Computed values

formula & space group & functional & highest spin magnetic moment among all atomic sites [Bohr magnetons] & measured \\
\hline
orthorhombic MnSeO$_{4}$ (manganese selenate) & #63 & PBEsol0 & 4.589 & ordered moment = 4.76 μB (α, NiSO4 type, for Mn, 5 K, neutron diffraction) \\